Calculated properties

Formula	Symmetry	Theory	Shortest Zn–Ge distance [Å]	Shortest Ga–Ge distance [Å]	Shortest Ba–Ge distance [Å]
Ba2Zn3GaGe4	P-4m2	DFT-r2SCAN	2.58	2.66	3.46